Simulation summary

pristine InP(110), surface In atom (bonded to 3 P, and to C of the adsorbate; level with the adsorbate-free surface's top heavy atom) beside the adsorbed product of the step AlMe3 → AlMe2* + Me*, areal coverage of 0.68 per square nanometer; r²SCAN+rVV10 (remark: the product may have lower forms); shortest bond length In-P 2.60 Å; longest bond length In-P 2.72 Å; bond length In-C (to the adsorbate) 2.17 Å